DFT results

* amorphous HfO2 surface at a coverage of 6.7 F atoms per nm², Cl atom (bonded to 2 Hf of the surface) of reacted Si2Cl6 (split into Cl5FSi2 (with F from the slab, on Hf) and Cl (on Hf)), surface coverage 0.84 nm⁻²: r2SCAN+rVV10 (remark: one small patch, and a learned potential made the glass; the surface is metastable, as it has a lower form; other products may be lower) minimum Cl–Hf bond distance to the substrate 2.58 angstrom, longest Cl–Hf(surf) bond length 2.76 angstrom, height above the topmost non-hydrogen atom of the adsorbate-free surface -1.1 angstrom